formula, space group, system, method, remark, result
W, Im-3m, "Mg on W's site next to a vacancy of W, in the lowest form on its migration path", r2SCAN, the same calculation in PBEsol missed its lab check, lowest eigenvalue of the elastic dipole tensor (positive for lattice expansion) -13.3 eV; intermediate principal elastic dipole component (sign convention: positive = expansive) -7.0 eV; largest principal value of the elastic dipole tensor (positive for lattice expansion) -7.0 eV
hexagonal elemental ruthenium (Ru), "P63/mmc, no. 194", "B–vacancy complex, B coordination: 8 Ru, incl. E_f(vacancy), B source: B2H6, H2 released", PBEsol on rescaled r2SCAN geometries, not checked against measurements, E_sol (no ZPE) 2.04 eV; impurity solution energy after r2SCAN zero-point correction 1.65 eV
SnO2 (P42/mnm) with Nb on 6.25% of the Sn sites (1.7×10²¹ cm⁻³), -, "periodic array of neutral dopants, at the undoped r2SCAN lattice, no spin-orbit coupling", TASK on r2SCAN geometries, not checked against measurements, calculated energy gap of the pure host crystal 2.658 eV
monoclinic zirconium oxide, "P21/c, no. 14", "Rh incorporated on the Zr sublattice, spin-polarized, total moment 1 μB at charge state -2 and 0 μB at charge state -3", r2SCAN, "one charge is never the lowest (negative U); the host also self-traps holes; such barriers missed their lab check, and real ones can be far lower", Marcus barrier height for hole trapping at the defect with charge -3 1.70 eV